First-principles data

According to BEEF-vdW, on RPBE's structures, the (100) surface of Ni3ZnN (Pm-3m) (slab: large) has an E_ads(H) from BEEF-vdW of -0.30 eV. At the r²SCAN level, Ta18N29 (Cm, No. 8) (nonmagnetic calculation) shows an E_form of -1.23 eV/atom. At the r²SCAN level, BaMn4FeGaAs2 (P4/mmm) shows a mass density of 6.21 g/cm^3, an energy relative to competing phases of 89 meV atom⁻¹, a cohesion energy of 3.66 eV/atom and a DOS at the Fermi level of 0.17 per eV per atom. At the r²SCAN level, In2Al2C (R-3m) shows a mass density of 5.94 g/cm^3, an energy relative to competing phases of 143 meV atom⁻¹, a cohesion energy of 3.88 eV/atom and a DOS at the Fermi level of 0.24 per eV per atom. According to r²SCAN, Mg35ThB72 (Amm2, No. 38) has an E_form of -0.11 eV/atom. According to HSE06, Ti3CoO7 (P-1, No. 2) has a theoretical smallest direct band-gap energy Eg,dir of 3.05 eV. At the r²SCAN level, PtTc3 (P63/mmc, No. 194) shows a magnetization M of 0.00 μB/atom. According to r²SCAN, calcium stannate (Pnma, No. 62) has an E_form of -2.50 eV/atom.